| crystal | symmetry | functional | colour CIELAB (L*) | colour CIELAB (a*) | colour CIELAB (b*) | colour CIELAB (C*) |
|---|---|---|---|---|---|---|
| Li4P3 | Pnma | DFT (r2SCAN) | 54 | 11 | -4 | 11 |